Formula, Space group, Case, Method, Result
LaPdGa2Si, I4mm, -, PBEsol, basal-plane ρλ 20.11 10⁻¹⁶ Ω m²; ρλ along the c-axis 19.26 10⁻¹⁶ Ω m²; ν_H 0.296; polycrystalline longitudinal elastic wave velocity v_l 4.714 km/s; transverse elastic wave velocity in the polycrystal 2.535 km/s; Debye characteristic temperature from elastic data 316.1 K
MgNiIn, "I4mm, #107", on the lattice of MgPtIn, r2SCAN, basal-plane ρλ 11.03 10⁻¹⁶ Ω m²; ρλ along the c-axis 13.71 10⁻¹⁶ Ω m²
La2PtAg, P4/mmm, on the lattice of Y2PtAg, r2SCAN, basal-plane ρλ 7.582 10⁻¹⁶ Ω m²; ρλ along the c-axis 10.17 10⁻¹⁶ Ω m²
NbP, "R3m, #160", -, PBEsol, basal-plane ρλ 10.65 10⁻¹⁶ Ω m²; ρλ along the c-axis 13.89 10⁻¹⁶ Ω m²
Ba2SrAu, "P4/mmm, #123", -, r2SCAN, basal-plane ρλ 23.23 10⁻¹⁶ Ω m²; ρλ along the c-axis 27.89 10⁻¹⁶ Ω m²
Nb2InC, "R-3m, #166", on the lattice of Zr2InC, PBEsol, basal-plane ρλ 15.57 10⁻¹⁶ Ω m²; ρλ along the c-axis 12.62 10⁻¹⁶ Ω m²
Hf2O, "P-3m1, #164", -, optB88-vdW, basal-plane ρλ 24.10 10⁻¹⁶ Ω m²; ρλ along the c-axis 13.32 10⁻¹⁶ Ω m²
Ti2HfMo2, "R-3m, #166", -, PBEsol, basal-plane ρλ 11.59 10⁻¹⁶ Ω m²; ρλ along the c-axis 7.075 10⁻¹⁶ Ω m²; ν_H 0.333; polycrystalline longitudinal elastic wave velocity v_l 5.080 km/s; transverse elastic wave velocity in the polycrystal 2.542 km/s; Debye characteristic temperature from elastic data 332.0 K